Q: What does r²SCAN+rVV10 give for Sc3CSb (Pm-3m)?
A: The crystallographic density D_x is 4.89 g/cm^3, the E_hull (compound itself excluded from the hull) is -17 meV per atom, the energy of cohesion is 5.55 eV atom⁻¹ and the electronic DOS g(E_F) is 0.58 per eV per atom.

Q: What does r2SCAN give for the (061) surface of Be9Zn3As4Te6 (C222)?
A: The E_surf is 0.53 J m⁻².